First-principles data

We ran DFT (r2SCAN) on TaCo4Ge4 in P63mc and found that its volume per atom is 14.2 A^3/atom.

When Bi2MnHfS6 in No. 60 is calculated with r2SCAN+rVV10, the largest atomic magnetic moment is 4.28 μB, the magnetisation μ_0M is 0.00 T and the energy of the lowest non-ferromagnetic order relative to the ferromagnetic state is -7 meV per magnetic atom.

When K3Mg3Co5Ir4O24 in No. 149 is calculated with r2SCAN+rVV10 (remark: the magnetic order is undecided), the largest atomic magnetic moment is 1.03 μB, the magnetisation μ_0M is 0.25 T and the energy of the lowest non-ferromagnetic order relative to the ferromagnetic state is 0.0 meV per magnetic atom.

When Zr3Bi5 in No. 191 (no spin) is calculated with r2SCAN+rVV10, the ΔH_f is -0.13 eV atom⁻¹.

When Cs2MnH9 in No. 194 is calculated with DFT (r2SCAN), the density ρ is 3.47 g/cc, the formation energy with respect to competing phases is 2 meV/atom and the E_coh per atom is 2.30 eV atom⁻¹.

We ran derived from DFT (r2SCAN) on RbLi(NO3)2 in No. 122 and found that its r²SCAN bandgap before the G₀W₀ correction is 3.88 eV.

When the (100) surface of Ti5Co2Pd13 in C2/m is calculated with DFT (r2SCAN), the surface energy per unit area is 1.83 J/m2.

When Co2Pd14S7 in No. 42 is calculated with DFT (r2SCAN), the density ρ is 8.53 g/cc, the formation energy with respect to competing phases is 26 meV/atom, the E_coh per atom is 4.10 eV atom⁻¹ and the DOS at the Fermi level is 0.27 per eV per atom.